Relaxed structures from a DFT study of interstitial C near the interface of Al2O3 on 4H-SiC(0001)

They can include metastable forms and reference structures, such as a clean host or a free molecule. Learned potentials proposed many of the starting structures, and made any amorphous part.

A periodic cell (Al50C76H4O81Si75, charge +2), relaxed in r2SCAN:
286
Lattice="11.0974 0 0 -0.4268 11.0892 0 0.2194 0.2714 24.2736" pbc="T T T"
C 4.234 4.425 0.042
C 8.167 0.759 0.097
C 5.129 1.364 0.075
C 7.36 3.725 0.059
C 10.326 3.05 0.201
Si 5.6 3.157 0.186
C 6.47 6.621 0.195
C 0.423 8.174 0.196
C 5.577 9.58 0.171
C 0.044 0.06 0.281
C 3.419 7.482 0.271
C 8.662 8.879 0.254
C 2.569 10.436 0.269
C 2.198 2.3 0.355
C 1.288 5.207 0.367
C 9.443 5.943 0.416
Si 8.608 2.476 0.731
Si 4.736 6.162 0.727
Si 6.484 0.213 0.753
Si 6.882 8.364 0.777
Si 8.99 10.646 0.843
Si 3.472 1.035 0.939
Si 0.445 1.804 0.876
Si 7.709 5.422 0.862
Si 1.69 6.989 0.856
Si 3.91 9.176 0.891
Si 0.855 9.86 0.87
Si 2.624 4.013 0.971
Si 10.693 4.71 1.033
Si 9.902 7.668 0.974
C 5.602 3.112 1.953
C 6.449 0.281 2.703
C 8.586 2.508 2.702
C 4.722 6.199 2.7
C 6.892 8.41 2.705
C 9.011 10.647 2.747
C 3.473 1.047 2.806
C 0.484 1.784 2.773
C 2.611 4.005 2.836
C 7.712 5.44 2.775
C 1.742 6.943 2.77
C 9.874 7.683 2.832
C 3.875 9.192 2.77
C 0.902 9.9 2.766
C 10.7 4.722 2.87
C 5.566 3.312 3.183
Si 1.735 0.523 3.415
Si 9.874 1.275 3.392
Si 8.988 4.219 3.442
Si 3.029 5.746 3.431
Si 8.163 7.195 3.407
Si 5.167 7.949 3.362
Si 2.172 8.67 3.414
Si 10.289 9.418 3.418
Si 7.312 10.124 3.372
Si 4.329 10.888 3.424
Si 7.021 1.878 3.458
Si 0.878 3.496 3.462
Si 6.046 5.171 3.52
Si 0.051 6.46 3.462
Si 3.721 2.725 3.561
C 1.752 0.54 5.303
C 9.861 1.29 5.291
C 6.883 2.007 5.315
C 0.9 3.499 5.335
C 8.994 4.234 5.324
C 3.036 5.727 5.319
C 0.048 6.458 5.335
C 8.151 7.197 5.298
C 5.163 7.938 5.272
C 2.177 8.673 5.304
C 10.288 9.426 5.302
C 7.297 10.148 5.273
C 4.315 10.896 5.305
C 3.867 2.758 5.385
C 6.018 5.019 5.36
Si 6.445 0.268 5.947
Si 0.473 1.77 5.949
Si 9.861 7.7 5.94
Si 6.869 8.426 5.931
Si 3.883 9.164 5.938
Si 0.897 9.901 5.943
Si 9.004 10.65 5.928
Si 3.45 1.01 5.97
Si 8.595 2.516 5.961
Si 5.602 3.266 5.967
Si 2.589 4.017 5.984
Si 10.712 4.735 5.962
Si 7.743 5.488 5.971
Si 4.725 6.242 5.973
Si 1.75 6.956 5.961
C 6.44 0.288 7.814
C 3.458 1.033 7.832
C 0.476 1.77 7.824
C 8.569 2.514 7.831
C 5.607 3.265 7.827
C 2.607 4 7.848
C 10.713 4.731 7.835
C 7.736 5.484 7.832
C 4.739 6.224 7.841
C 1.753 6.946 7.837
C 9.859 7.702 7.81
C 6.866 8.43 7.812
C 3.883 9.169 7.825
C 0.903 9.899 7.82
C 9.001 10.655 7.806
Si 10.718 11.127 8.449
Si 8.139 0.781 8.459
Si 5.171 1.531 8.452
Si 2.184 2.269 8.472
Si 10.284 2.998 8.459
Si 7.312 3.775 8.485
Si 4.32 4.496 8.472
Si 1.321 5.225 8.484
Si 9.441 5.986 8.469
Si 6.455 6.708 8.483
Si 3.454 7.449 8.483
Si 0.467 8.174 8.467
Si 8.573 8.928 8.454
Si 5.59 9.652 8.479
Si 2.603 10.401 8.476
C 8.115 0.78 10.344
C 5.173 1.549 10.312
C 10.269 2.985 10.332
C 9.454 6.001 10.331
C 8.568 8.937 10.326
C 10.723 11.114 10.326
C 2.193 2.276 10.37
C 7.318 3.795 10.386
C 4.323 4.486 10.354
C 1.324 5.204 10.376
C 6.46 6.702 10.36
C 3.449 7.441 10.371
C 0.477 8.162 10.354
C 5.58 9.651 10.375
C 2.605 10.418 10.37
Si 0.47 1.757 10.922
Si 8.55 2.501 10.916
Si 5.617 3.265 10.945
Si 8.993 10.654 10.925
Si 6.402 0.29 10.995
Si 3.484 1.061 10.977
Si 2.617 4 10.967
Si 10.688 4.728 10.96
Si 4.758 6.219 10.972
Si 1.744 6.919 10.985
Si 9.853 7.723 10.978
Si 6.869 8.423 11.015
Si 3.873 9.162 10.979
Si 0.901 9.88 10.967
Si 7.783 5.541 11.055
H 0.502 1.708 12.395
O 10.586 4.675 12.54
H 4.726 6.192 12.462
O 6.178 0.339 12.62
O 3.628 1.149 12.648
O 8.428 2.446 12.571
O 5.602 3.198 12.609
O 2.763 4.015 12.641
O 1.824 6.87 12.643
O 9.745 7.903 12.626
O 6.905 8.293 12.611
O 3.754 9.253 12.627
O 0.884 9.684 12.608
O 9.073 10.743 12.554
O 8.003 5.706 12.681
Al 4.249 10.829 13.489
Al 3.997 2.903 13.583
Al 8.115 7.443 13.57
Al 9.355 4.127 13.673
Al 2.002 8.488 13.691
Al 10.176 9.445 13.704
Al 9.571 1.06 13.762
Al 6.903 2.375 13.768
Al 2.552 5.439 13.935
O 10.329 2.639 14.136
O 10.503 11.141 14.406
O 7.967 1.039 14.61
O 5.147 1.958 14.638
O 7.74 3.781 14.6
O 8.697 8.933 14.619
O 2.712 10.161 14.606
O 3.935 4.411 14.725
O 2.879 7.104 14.729
O 0.465 8.742 14.778
O 2.058 1.731 14.864
Al 1.117 11.106 14.865
Al 0.711 2.836 15.05
O 1.264 4.581 14.96
O 9.758 5.263 15.048
O 5.15 10.478 15.145
O 7.614 6.842 15.242
Al 7.932 5.157 15.726
Al 6.694 11.184 15.776
Al 0.133 5.521 15.971
Al 3.822 9.632 16.069
Al 4.752 1.383 16.243
Al 8.147 8.398 16.215
Al 4.45 4.418 16.406
Al 2.852 7.18 16.485
O 10.962 2.405 16.626
O 0.989 6.899 16.648
Al 0.382 8.625 16.598
O 0.601 10.701 16.603
O 6.241 4.413 16.748
O 4.54 8.024 16.805
O 6.408 1.384 16.893
O 2.318 8.899 16.862
O 7.37 10.021 16.902
O 3.469 11.141 17.034
O 4.074 2.793 17.12
O 9.707 8.463 17.145
O 8.881 5.07 17.311
O 3.269 5.555 17.258
Al 0.234 0.953 17.539
O 0.336 4.718 17.627
Al 6.86 2.963 17.652
Al 10.032 3.583 17.735
O 7.304 7.46 17.714
Al 1.918 10.466 17.855
O 8.531 2.621 18.064
Al 5.638 7.792 18.172
Al 8.669 6.497 18.336
O 1.835 1.135 18.378
Al 1.875 5.194 18.376
Al 3.29 2.133 18.548
O 9.67 11.227 18.54
O 0.577 9.099 18.609
Al 7.115 10.318 18.678
O 5.542 9.483 18.889
Al 9.897 9.098 18.95
O 10.616 2.639 19.234
O 2.393 3.579 19.169
O 6.177 3.463 19.328
Al 9.154 1.471 19.377
O 9.838 7.263 19.41
O 2.678 10.03 19.365
O 4.606 1.19 19.458
O 5.367 6.46 19.473
O 7.366 0.818 19.557
O 1.681 6.466 19.647
O 8.192 9.316 19.609
O 8.156 5.521 19.747
Al 4.302 10.473 19.659
Al 1.779 8.432 19.804
Al 6.491 5.125 19.878
Al 1.032 2.823 20.052
Al 5.941 2.036 20.392
O 3.389 8.143 20.579
Al 9.459 6.297 20.888
O 1.502 1.351 21.017
Al 4.434 6.893 20.988
O 10.211 9.69 20.97
O 9.614 1.158 21.19
O 0.752 4.161 21.168
Al 1.499 5.835 21.372
Al 8.517 9.177 21.393
O 4.51 10.333 21.435
Al 11.15 0.263 21.473
O 3.4 5.497 21.529
O 1.372 9.066 21.51
O 4.373 2.565 21.563
O 6.489 5.139 21.731
O 11.034 6.832 21.733
O 8.302 7.386 21.709
O 7.208 2.337 21.76
O 5.727 7.86 21.828
O 9.336 4.676 21.943
Al 3.027 9.316 22.016
O 7.262 10.341 21.965
Al 2.964 1.408 22.086
Al 8.253 0.923 22.34
Al 7.753 3.964 22.354
Al 3.792 4.055 22.493
Al 6.889 6.769 22.526
Al -0.013 8.524 22.499
Al 5.746 9.573 22.463
Al 10.906 4.166 22.695
O 2.734 10.936 23.028
O 0.384 0.358 23.135
O 3.533 8.048 23.126
O 9.358 9.14 23.122
O 2.553 2.774 23.156
O 1.272 5.229 23.207
H 5.239 1.299 23.316
H 9.717 6.259 23.601

A periodic cell (Al50C76H4O81Si75, charge +3, net moment 1 μB), relaxed in r2SCAN:
286
Lattice="11.0974 0 0 -0.4268 11.0892 0 0.2194 0.2714 24.2736" pbc="T T T"
C 8.146 0.787 0.109
C 4.196 4.434 0.05
C 10.291 3.071 0.205
C 7.276 3.73 0.199
C 6.427 6.632 0.213
C 3.356 7.541 0.18
C 0.385 8.206 0.181
C 8.632 8.897 0.247
C 5.553 9.628 0.17
C 2.547 10.474 0.247
C 0.016 0.072 0.271
C 5.132 1.506 0.282
C 2.168 2.323 0.337
C 1.246 5.235 0.339
C 9.416 5.97 0.417
Si 4.624 6.196 0.548
Si 5.535 3.285 0.652
Si 6.458 0.269 0.774
Si 8.58 2.502 0.759
Si 1.647 7.019 0.816
Si 6.848 8.386 0.768
Si 8.959 10.667 0.842
Si 3.447 1.065 0.946
Si 0.418 1.824 0.858
Si 2.575 4.044 0.942
Si 7.694 5.431 0.879
Si 3.883 9.209 0.861
Si 0.839 9.884 0.857
Si 10.673 4.731 1.022
Si 9.876 7.691 0.969
C 4.528 6.215 2.5
C 5.309 3.609 2.568
C 6.439 0.345 2.716
C 8.626 2.511 2.717
C 1.691 6.984 2.742
C 6.874 8.401 2.702
C 3.872 9.19 2.748
C 8.996 10.641 2.748
C 3.46 1.054 2.802
C 0.47 1.773 2.762
C 2.538 3.999 2.807
C 5.185 5.015 2.792
C 7.875 5.441 2.789
C 9.861 7.699 2.834
C 0.897 9.916 2.758
C 10.759 4.729 2.86
Si 5.15 7.918 3.326
Si 1.736 0.537 3.409
Si 9.874 1.257 3.395
Si 7.01 1.988 3.449
Si 3.785 2.778 3.433
Si 0.88 3.472 3.448
Si 9.113 4.202 3.432
Si 2.883 5.728 3.386
Si 8.168 7.198 3.425
Si 2.166 8.688 3.397
Si 10.288 9.425 3.412
Si 7.297 10.144 3.377
Si 4.325 10.901 3.405
Si 0.032 6.475 3.456
Si 6.572 4.67 3.767
C 5.178 7.892 5.24
C 1.764 0.533 5.298
C 9.875 1.271 5.296
C 6.901 1.988 5.314
C 3.925 2.757 5.303
C 0.921 3.479 5.327
C 9.032 4.214 5.328
C 3.054 5.712 5.269
C 0.063 6.447 5.332
C 8.167 7.174 5.317
C 2.187 8.663 5.29
C 10.301 9.416 5.301
C 7.307 10.125 5.275
C 4.329 10.874 5.29
C 6.103 4.92 5.477
Si 6.458 0.248 5.933
Si 3.473 1.012 5.929
Si 0.487 1.755 5.946
Si 2.626 3.987 5.94
Si 4.758 6.194 5.925
Si 1.771 6.946 5.944
Si 9.88 7.692 5.941
Si 6.879 8.403 5.92
Si 3.897 9.14 5.914
Si 0.911 9.895 5.933
Si 9.015 10.633 5.926
Si 8.612 2.492 5.963
Si 5.623 3.195 6.008
Si 10.748 4.72 5.962
Si 7.812 5.47 6.038
C 6.454 0.266 7.808
C 3.476 1.02 7.807
C 0.491 1.754 7.824
C 8.586 2.495 7.837
C 2.632 3.979 7.82
C 10.735 4.713 7.838
C 4.76 6.191 7.812
C 1.774 6.925 7.824
C 9.879 7.686 7.813
C 6.878 8.406 7.806
C 3.901 9.144 7.807
C 0.919 9.883 7.813
C 9.015 10.635 7.806
C 5.619 3.223 7.859
C 7.773 5.465 7.877
Si 10.732 11.112 8.448
Si 8.148 0.762 8.459
Si 5.18 1.5 8.463
Si 2.203 2.252 8.459
Si 10.299 2.981 8.464
Si 7.325 3.748 8.503
Si 4.334 4.47 8.468
Si 1.346 5.204 8.473
Si 9.471 5.975 8.489
Si 6.465 6.689 8.48
Si 3.476 7.425 8.465
Si 0.488 8.16 8.462
Si 8.585 8.912 8.452
Si 5.601 9.633 8.469
Si 2.619 10.387 8.457
C 8.126 0.759 10.344
C 5.186 1.519 10.319
C 10.284 2.964 10.339
C 9.474 5.987 10.344
C 0.496 8.141 10.348
C 8.581 8.917 10.324
C 10.74 11.095 10.326
C 2.214 2.255 10.36
C 7.328 3.775 10.4
C 4.336 4.464 10.353
C 1.342 5.182 10.368
C 6.471 6.68 10.356
C 3.468 7.417 10.358
C 5.593 9.626 10.363
C 2.623 10.397 10.355
Si 0.496 1.734 10.929
Si 8.566 2.475 10.934
Si 9.013 10.634 10.935
Si 6.42 0.258 11.009
Si 3.501 1.031 10.985
Si 5.628 3.236 10.966
Si 2.635 3.975 10.976
Si 10.712 4.702 10.971
Si 4.773 6.19 10.98
Si 1.766 6.894 10.988
Si 9.879 7.702 10.995
Si 6.89 8.398 11.019
Si 3.891 9.133 10.982
Si 0.924 9.854 10.97
Si 7.804 5.518 11.07
H 0.536 1.69 12.399
O 10.588 4.673 12.547
H 4.743 6.172 12.467
O 6.184 0.298 12.623
O 3.631 1.117 12.649
O 8.428 2.422 12.579
O 5.594 3.172 12.623
O 2.762 3.994 12.644
O 1.838 6.851 12.64
O 9.757 7.895 12.633
O 6.913 8.274 12.61
O 3.767 9.231 12.623
O 0.901 9.657 12.603
O 9.076 10.733 12.558
O 8.014 5.7 12.687
Al 4.257 10.799 13.503
Al 3.964 2.868 13.616
Al 8.122 7.439 13.59
Al 9.363 4.128 13.697
Al 1.995 8.475 13.711
Al 10.186 9.438 13.726
Al 9.573 1.054 13.773
Al 6.902 2.377 13.794
Al 2.555 5.432 13.951
O 10.339 2.636 14.125
O 10.527 11.143 14.388
O 7.966 1.035 14.618
O 5.143 1.937 14.65
O 7.744 3.782 14.603
O 8.698 8.929 14.622
O 2.712 10.154 14.604
O 3.929 4.4 14.733
O 2.871 7.099 14.738
O 2.085 1.761 14.834
O 0.46 8.725 14.789
Al 1.136 11.13 14.876
O 1.258 4.588 14.961
Al 0.716 2.845 15.052
O 9.757 5.265 15.058
O 5.159 10.447 15.141
O 7.608 6.839 15.245
Al 7.915 5.155 15.743
Al 6.684 11.182 15.782
Al 0.131 5.528 15.984
Al 3.827 9.626 16.081
Al 8.138 8.4 16.226
Al 4.747 1.399 16.269
Al 4.445 4.427 16.418
Al 2.848 7.184 16.499
O 10.959 2.408 16.612
Al 0.376 8.627 16.617
O 0.602 10.73 16.6
O 6.239 4.41 16.745
O 0.99 6.901 16.667
O 4.533 8.017 16.814
O 6.405 1.387 16.901
O 2.314 8.907 16.871
O 7.367 10.024 16.904
O 3.472 11.14 17.03
O 4.063 2.807 17.133
O 9.698 8.469 17.143
O 8.871 5.072 17.319
O 3.261 5.558 17.269
Al 0.226 0.976 17.563
O 0.329 4.717 17.63
Al 6.851 2.966 17.672
Al 10.024 3.584 17.729
O 7.29 7.46 17.717
Al 1.913 10.489 17.853
O 8.525 2.624 18.064
Al 5.627 7.795 18.189
O 1.838 1.156 18.372
Al 1.86 5.208 18.387
Al 8.645 6.493 18.351
O 9.661 11.225 18.547
Al 3.278 2.164 18.571
O 0.558 9.103 18.595
Al 7.099 10.333 18.675
Al 9.875 9.103 18.948
O 5.525 9.5 18.875
O 10.622 2.616 19.206
O 2.377 3.601 19.199
O 6.166 3.471 19.341
Al 9.14 1.474 19.378
O 9.808 7.271 19.42
O 2.646 10.072 19.379
O 4.596 1.213 19.451
O 5.36 6.47 19.497
O 7.353 0.832 19.561
O 8.169 9.327 19.606
Al 4.285 10.496 19.636
O 1.657 6.475 19.658
O 8.134 5.52 19.763
Al 1.759 8.436 19.784
Al 6.472 5.126 19.916
Al 1.005 2.847 20.067
Al 5.931 2.041 20.409
O 3.387 8.173 20.524
Al 9.411 6.304 20.905
O 1.482 1.374 21.026
Al 4.395 6.91 20.993
O 10.182 9.703 20.977
O 9.597 1.182 21.192
O 0.659 4.188 21.155
Al 1.459 5.84 21.382
Al 8.485 9.195 21.387
O 4.496 10.368 21.413
Al 11.13 0.279 21.461
O 1.342 9.072 21.477
O 4.384 2.564 21.572
O 3.376 5.507 21.551
O 10.985 6.845 21.739
O 8.253 7.409 21.702
O 7.174 2.342 21.795
O 6.435 5.151 21.767
O 5.672 7.878 21.872
Al 2.995 9.377 21.946
O 9.23 4.692 22.016
O 7.243 10.366 21.965
Al 2.963 1.439 22.073
Al 8.237 0.947 22.348
Al 7.644 3.961 22.476
Al 3.844 4.064 22.509
Al 6.858 6.787 22.534
Al -0.045 8.548 22.476
Al 5.719 9.613 22.457
Al 10.829 4.19 22.692
O 2.717 10.974 23.009
O 0.336 0.32 23.131
O 2.546 2.799 23.141
O 3.425 8.107 23.061
O 9.317 9.143 23.123
O 1.21 5.245 23.192
H 5.317 1.74 23.46
H 9.703 6.293 23.603

A periodic cell (Al50C76H4O81Si75, charge +3, net moment 1 μB), relaxed in r2SCAN:
286
Lattice="11.0974 0 0 -0.4268 11.0892 0 0.2194 0.2714 24.2736" pbc="T T T"
C 8.188 0.784 0.107
C 4.348 4.403 0.06
C 6.559 6.654 0.141
C 10.347 3.075 0.211
C 7.349 3.731 0.18
C 0.443 8.204 0.199
C 8.687 8.916 0.244
C 5.587 9.605 0.157
C 0.071 0.093 0.289
C 5.193 1.486 0.286
C 2.246 2.313 0.348
C 3.454 7.475 0.277
C 2.598 10.453 0.27
C 1.317 5.219 0.368
C 9.495 5.977 0.409
Si 4.834 6.146 0.565
Si 6.499 0.237 0.775
Si 8.628 2.502 0.764
Si 5.657 3.229 0.78
Si 2.711 4.049 0.849
Si 6.903 8.396 0.752
Si 9.008 10.685 0.842
Si 0.483 1.85 0.861
Si 7.77 5.433 0.85
Si 1.697 7.008 0.85
Si 3.928 9.183 0.879
Si 0.879 9.893 0.872
Si 3.515 1.045 0.957
Si 10.719 4.728 1.029
Si 9.911 7.705 0.967
C 4.908 6.119 2.531
C 6.466 0.26 2.706
C 8.619 2.507 2.712
C 5.669 3.207 2.712
C 3.005 4.186 2.71
C 6.871 8.42 2.687
C 9.022 10.684 2.747
C 3.483 1.044 2.811
C 0.548 1.866 2.773
C 7.779 5.462 2.754
C 1.55 7.043 2.776
C 9.792 7.75 2.826
C 3.853 9.159 2.764
C 0.892 9.953 2.775
C 10.696 4.767 2.874
C 3.763 5.405 2.851
Si 6.928 1.971 3.35
Si 5.168 7.923 3.326
Si 1.764 0.572 3.423
Si 9.878 1.311 3.394
Si 4.025 2.715 3.435
Si 8.992 4.21 3.428
Si 6.143 4.889 3.357
Si 8.113 7.209 3.395
Si 2.136 8.717 3.429
Si 10.274 9.461 3.417
Si 7.309 10.143 3.364
Si 4.346 10.872 3.405
Si 0.815 3.555 3.531
Si -0.106 6.536 3.465
Si 2.366 5.793 3.783
C 5.99 4.981 5.246
C 5.132 7.913 5.24
C 1.739 0.553 5.309
C 9.852 1.294 5.292
C 6.865 2.012 5.263
C 3.873 2.777 5.304
C 8.978 4.236 5.314
C 0.007 6.473 5.346
C 8.122 7.2 5.289
C 2.149 8.677 5.323
C 10.271 9.436 5.305
C 7.284 10.143 5.267
C 4.304 10.888 5.292
C 0.877 3.504 5.368
C 2.924 5.727 5.486
Si 6.439 0.287 5.913
Si 3.448 1.029 5.934
Si 8.557 2.511 5.934
Si 5.598 3.255 5.919
Si 7.699 5.481 5.926
Si 4.718 6.212 5.919
Si 9.814 7.722 5.944
Si 6.842 8.425 5.911
Si 3.868 9.163 5.923
Si 0.874 9.92 5.948
Si 8.982 10.655 5.923
Si 0.45 1.758 5.96
Si 2.576 3.965 6.02
Si 10.67 4.746 5.978
Si 1.671 7.006 6.063
C 6.425 0.289 7.795
C 3.444 1.036 7.81
C 0.458 1.771 7.833
C 8.55 2.515 7.818
C 5.589 3.264 7.801
C 10.69 4.734 7.844
C 7.705 5.482 7.803
C 4.717 6.209 7.807
C 9.831 7.709 7.815
C 6.839 8.429 7.797
C 3.865 9.162 7.813
C 0.881 9.903 7.826
C 8.981 10.657 7.805
C 2.589 3.977 7.87
C 1.711 6.96 7.899
Si 5.155 1.534 8.434
Si 8.115 0.787 8.451
Si 2.168 2.254 8.486
Si 10.255 2.997 8.459
Si 7.285 3.774 8.47
Si 4.306 4.485 8.466
Si 1.297 5.216 8.502
Si 9.403 5.991 8.462
Si 6.425 6.707 8.461
Si 3.44 7.447 8.479
Si 0.429 8.192 8.497
Si 8.54 8.936 8.451
Si 5.568 9.659 8.462
Si 2.587 10.405 8.464
Si 10.694 11.131 8.456
C 8.1 0.781 10.338
C 5.158 1.544 10.299
C 10.252 2.981 10.331
C 9.428 6.002 10.324
C 6.436 6.702 10.34
C 8.546 8.938 10.323
C 10.709 11.113 10.331
C 2.181 2.263 10.379
C 7.295 3.796 10.377
C 4.307 4.479 10.351
C 1.305 5.195 10.389
C 3.437 7.432 10.364
C 0.454 8.163 10.371
C 5.563 9.649 10.356
C 2.592 10.411 10.359
Si 0.458 1.751 10.934
Si 8.536 2.5 10.924
Si 8.982 10.652 10.937
Si 6.395 0.282 10.993
Si 3.478 1.044 10.982
Si 5.602 3.253 10.961
Si 2.607 3.987 10.983
Si 10.667 4.718 10.966
Si 4.746 6.206 10.976
Si 1.732 6.911 10.997
Si 9.836 7.716 10.992
Si 6.856 8.418 11.014
Si 3.865 9.15 10.98
Si 0.893 9.874 10.982
Si 7.763 5.538 11.059
H 0.487 1.709 12.404
O 10.539 4.68 12.541
H 4.725 6.185 12.464
O 6.174 0.325 12.61
O 3.623 1.12 12.643
O 8.416 2.455 12.571
O 5.578 3.174 12.618
O 2.752 3.999 12.65
O 1.821 6.866 12.647
O 9.727 7.898 12.63
O 6.883 8.298 12.607
O 3.758 9.241 12.619
O 0.888 9.678 12.615
O 9.063 10.741 12.559
O 7.956 5.733 12.672
Al 4.259 10.809 13.502
Al 3.947 2.851 13.62
Al 8.091 7.447 13.58
Al 9.356 4.093 13.703
Al 2.003 8.473 13.709
Al 10.186 9.427 13.728
Al 9.579 1.038 13.782
Al 6.893 2.369 13.778
Al 2.565 5.421 13.958
O 10.34 2.619 14.135
O 10.528 11.129 14.398
O 7.967 1.03 14.604
O 5.138 1.911 14.641
O 7.737 3.774 14.601
O 8.688 8.935 14.619
O 2.723 10.153 14.6
O 3.933 4.379 14.739
O 2.893 7.087 14.731
O 2.093 1.755 14.813
O 0.465 8.707 14.78
Al 1.145 11.121 14.864
O 1.262 4.578 14.958
Al 0.725 2.836 15.051
O 9.762 5.239 15.059
O 5.18 10.425 15.126
O 7.622 6.834 15.246
Al 7.931 5.148 15.742
Al 6.703 11.162 15.771
Al 0.138 5.514 15.985
Al 3.85 9.608 16.068
Al 8.16 8.392 16.226
Al 4.77 1.382 16.27
Al 4.463 4.406 16.42
Al 2.868 7.165 16.493
O 10.997 2.393 16.622
Al 0.403 8.612 16.604
O 0.634 10.712 16.593
O 6.258 4.397 16.748
O 1.006 6.885 16.656
O 4.556 8.002 16.816
O 2.334 8.887 16.841
O 6.431 1.375 16.889
O 7.387 10.013 16.903
O 3.502 11.118 17.022
O 4.084 2.785 17.137
O 9.728 8.465 17.135
O 8.893 5.056 17.32
O 3.281 5.54 17.265
Al 0.269 0.954 17.561
O 0.353 4.706 17.633
Al 6.889 2.949 17.661
Al 10.057 3.568 17.739
O 7.327 7.45 17.718
Al 1.948 10.452 17.846
O 8.562 2.603 18.064
Al 5.66 7.777 18.182
Al 8.685 6.484 18.347
O 1.877 1.113 18.382
Al 1.89 5.181 18.388
O 9.7 11.212 18.54
Al 3.31 2.131 18.578
O 0.601 9.088 18.599
Al 7.134 10.313 18.675
Al 9.919 9.096 18.939
O 5.568 9.47 18.892
O 10.659 2.61 19.223
O 2.408 3.573 19.198
O 6.207 3.447 19.331
O 2.717 9.99 19.343
Al 9.185 1.455 19.383
O 9.863 7.257 19.404
O 4.634 1.178 19.452
O 5.395 6.445 19.483
O 7.389 0.812 19.559
O 8.219 9.321 19.602
Al 4.326 10.466 19.649
O 1.709 6.444 19.664
O 8.178 5.515 19.761
Al 1.798 8.42 19.809
Al 6.518 5.103 19.894
Al 1.045 2.832 20.088
Al 5.99 2.011 20.397
O 3.391 8.11 20.606
Al 9.479 6.296 20.892
O 1.548 1.36 21.032
Al 4.453 6.868 20.994
O 10.24 9.697 20.972
O 9.648 1.156 21.192
O 0.717 4.173 21.181
Al 1.539 5.813 21.394
Al 8.543 9.203 21.381
O 4.522 10.322 21.425
Al 11.191 0.267 21.479
O 1.391 9.098 21.507
O 4.467 2.519 21.569
O 3.453 5.455 21.566
O 6.476 5.138 21.746
O -0.04 6.838 21.732
O 8.33 7.416 21.678
O 7.237 2.335 21.778
O 5.726 7.865 21.845
O 9.282 4.698 22.01
Al 3.049 9.31 22.017
O 7.289 10.359 21.962
Al 3.027 1.413 22.087
Al 8.287 0.941 22.353
Al 4.003 4.027 22.507
Al 7.693 3.953 22.472
Al 6.932 6.784 22.482
Al 0.007 8.535 22.483
Al 5.773 9.595 22.451
Al 10.871 4.197 22.704
O 2.774 10.945 23.034
O 0.402 0.398 23.146
O 2.65 2.799 23.149
O 3.488 8.02 23.138
O 9.38 9.163 23.117
O 1.254 5.25 23.221
H 5.377 1.736 23.465
H 9.783 6.302 23.595
